Computed values

r²SCAN+rVV10 run on MoSSe (P-6m2), Sb_Se defect, biaxial ε_∥ = +2% on (0001), doping level 1/8 (remark: doubtful) finished: total spin moment per cell = 0.917 μ_B
DFT-r2SCAN run on In2Ga4As5Sb (P3m1), Si substituting for As (site 3 of 5), 6.67% Si (remark: doubtful: the moment doesn't fit the electron count, so bands are partly filled on this k-mesh) finished: total spin moment per cell = 0.556 μ_B, largest atomic spin magnetic moment = 0.059 μ_B
vdW-DF-cx run on Mg3Zn4O7 (R3m), neutral Mg vacancy (site 1 of 3), 42-atom cell finished: total spin moment per cell = 1.93 μ_B, largest atomic spin magnetic moment = 0.391 μ_B
DFT (LDA) run on GaAl3O6 (R3), Cd_Ga defect, on 1 of 4 sublattice sites finished: total spin moment per cell = 1 μ_B, largest atomic spin magnetic moment = 0.126 μ_B
DFT-PBE run on Hf2ZrS2Se4 (P3m1), As_Se defect (site 3 of 4), on 1 of 16 sublattice sites (remark: doubtful: the moment doesn't fit the electron count, so bands are partly filled on this k-mesh) finished: total spin moment per cell = 0.622 μ_B, largest atomic spin magnetic moment = 0.209 μ_B
DFT (LDA) run on Ta3NbO10 (Pm), N_O defect (site 8 of 10), 10% N doping (remark: doubtful: the moment doesn't fit the electron count, so bands are partly filled on this k-mesh) finished: total spin moment per cell = 0.666 μ_B, largest atomic spin magnetic moment = 0.474 μ_B
DFT (LDA) run on WMoS3Te (Imm2), Va_Mo^{×} defect (site 1 of 2), 24 atoms per supercell (remark: doubtful: the moment doesn't fit the electron count, so bands are partly filled on this k-mesh) finished: total spin moment per cell = 0.950 μ_B, largest atomic spin magnetic moment = 0.151 μ_B
rev-vdW-DF2 run on WO2 (P6_3/mmc), W_i^{×} defect, 24 atoms per supercell (remark: doubtful) finished: total spin moment per cell = 0.361 μ_B, largest atomic spin magnetic moment = 0.593 μ_B
PBE+D3(BJ) run on In6PAs3Sb2 (P3m1), Va_In^{×} defect (site 5 of 6), 36 atoms per supercell (remark: doubtful: the moment doesn't fit the electron count, so bands are partly filled on this k-mesh) finished: total spin moment per cell = 0.675 μ_B, largest atomic spin magnetic moment = 0.062 μ_B
PBE+D3(BJ) run on InGaZnO4 (R3m), Hg_Ga defect, on 1 of 4 sublattice sites (remark: doubtful) finished: total spin moment per cell = 0.005 μ_B, largest atomic spin magnetic moment = 0.001 μ_B
DFT-PBEsol run on MgTi2P2O10 (P2_1/c), Va_P^{×} defect, 30 atoms per supercell finished: total spin moment per cell = 1 μ_B, largest atomic spin magnetic moment = 0.381 μ_B
PBE+D3 run on PbZnSSe (P3m1), Al_Pb defect (3-fold site), 12.5% Al doping (remark: doubtful: the moment doesn't fit the electron count, so bands are partly filled on this k-mesh) finished: total spin moment per cell = 0.667 μ_B, largest atomic spin magnetic moment = 0.111 μ_B
DFT-PBE run on InAlAsP (P3m1), Sn_As defect, on 1 of 9 sublattice sites (remark: doubtful) finished: total spin moment per cell = 0.499 μ_B, largest atomic spin magnetic moment = 0.098 μ_B
DFT-r2SCAN run on Si2GeN4 (P1), Va_Si^{×} defect (site 8 of 8), 28 atoms per supercell finished: total spin moment per cell = 4 μ_B, largest atomic spin magnetic moment = 0.650 μ_B
DFT-PBEsol run on Mg3B2O6 (Pnnm), H_i^{×} defect, 44 atoms per supercell finished: total spin moment per cell = 1 μ_B, largest atomic spin magnetic moment = 0.190 μ_B
DFT-PBEsol run on cristobalite-like BPO4, Zn substituting for B, 12.5% Zn finished: total spin moment per cell = 1 μ_B, largest atomic spin magnetic moment = 0.128 μ_B
WC run on CdSeO3 (Pnma), N substituting for O (1-fold site), 4.17% N finished: total spin moment per cell = 1 μ_B, largest atomic spin magnetic moment = 0.684 μ_B
DFT-PBE run on SnPtSe4 (Imma), Fe_Pt defect, on 1 of 4 sublattice sites (remark: doubtful: the moment doesn't fit the electron count, so bands are partly filled on this k-mesh) finished: total spin moment per cell = 1.871 μ_B, largest atomic spin magnetic moment = 1.680 μ_B
revPBE run on BaTiO3 (Amm2), Va_O^{×} defect (next to 1 Ti), 30 atoms per supercell (remark: doubtful: the moment doesn't fit the electron count, so bands are partly filled on this k-mesh) finished: total spin moment per cell = 1.114 μ_B, largest atomic spin magnetic moment = 0.280 μ_B
LAK run on D03 Mn3Si, Si_Mn^{×} defect (next to 8 Mn), 32 atoms per supercell finished: total spin moment per cell = 57.15 μ_B, largest atomic spin magnetic moment = 2.963 μ_B
DFT-r2SCAN run on Cd3Zn5S8 (P3m1), Cl_S defect (site 4 of 8), 4.17% Cl doping (remark: doubtful: the moment doesn't fit the electron count, so bands are partly filled on this k-mesh) finished: total spin moment per cell = 0.555 μ_B, largest atomic spin magnetic moment = 0.042 μ_B
HSEsol run on Ga3PAs2 (P3m1), neutral As vacancy (site 2 of 2), under +0.5% of biaxial strain in the (0001) plane ({111} on the underlying cubic axes), 24-atom cell (remark: doubtful) finished: total spin moment per cell = 0.000 μ_B, largest atomic spin magnetic moment = 0.000 μ_B
DFT-PBE run on MgCdZnO3 (Cm), Va_Cd^{×} defect (site 2 of 2), 36 atoms per supercell finished: total spin moment per cell = 1.999 μ_B, largest atomic spin magnetic moment = 0.297 μ_B
PBE+D4 run on LiF (I4/mmm), neutral F vacancy, under +0.5% of biaxial strain in the (001) plane, 32-atom cell finished: total spin moment per cell = 0.938 μ_B, largest atomic spin magnetic moment = 0.207 μ_B